{"formula": "SrY2F8", "sg": "No. 12", "xc": "HLE16", "electron effective mass [electron masses]": 4.44}
{"formula": "BaAg2SiSe4", "sg": "I-42m", "xc": "HSE06", "electron effective mass [electron masses]": 0.18}
{"formula": "CsBe4P3", "sg": "No. 123", "xc": "r2SCAN", "remark": "doubtful", "electron effective mass [electron masses]": 0.36}
{"formula": "Zr2N2O", "sg": "No. 139", "xc": "PBEsol", "remark": "doubtful", "electron effective mass [electron masses]": 0.32}